Computed values

[DFT (PBEsol)] Cu7Fe [Fm-3m, no. 225]: formation energy from the elements = 0.12 eV per atom
[SCAN+rVV10] Fe7Ge [Fm-3m] (remark: doubtful: it includes the strain energy of another functional's geometry): formation energy from the elements = -0.03 eV per atom
[WC] Ti2LaBaC5 [P4/mmm, no. 123] (remark: doubtful: it includes the strain energy of another functional's geometry): formation energy from the elements = 0.37 eV per atom
[HSE06 hybrid DFT] Ni4Pt3Co [Imm2, no. 44] (remark: doubtful: it includes the strain energy of another functional's geometry): formation energy from the elements = -0.28 eV per atom
[RPA@r²SCAN] LiNbO3-type ZnTiO3 [R3c] (remark: doubtful: it includes the strain energy of another functional's geometry): formation energy from the elements = -2.60 eV per atom [experimental value: ZnTiO3 (R-3): formation enthalpy = -309.1 kcal/mol (298 K)]
[MS0] MnRhSr2N [P4/mmm, no. 123]: formation energy from the elements = -0.10 eV per atom
[DFT (PBEsol)] In3Ti2 [Fdd2, no. 43]: formation energy from the elements = -0.12 eV per atom
[DFT-LDA] BiIn4Au2 [I4mm, no. 107] (remark: doubtful: it includes the strain energy of another functional's geometry): formation energy from the elements = -0.02 eV per atom
[r²SCAN+D3(BJ)] Al2TlIn3Sb6 [Pmm2, no. 25] (remark: doubtful: it includes the strain energy of another functional's geometry): formation energy from the elements = -0.15 eV per atom
[r2SCAN meta-GGA] Nb2SeS [Fmm2]: formation energy from the elements = -0.85 eV per atom
[DFT (PBEsol)] Ni5Pt2Fe2Mn [P4mm, no. 99]: formation energy from the elements = -0.02 eV per atom
[PET-OMAD-S (machine-learned potential)] MoNbSe4 [Pmma, no. 51] (remark: doubtful: it includes the strain energy of another functional's geometry): formation energy from the elements = -0.81 eV per atom